We ran DFT (r2SCAN) on the RhYbGe (1 0 0) surface in #62 and found that its specific surface energy is 1.5 J m-2.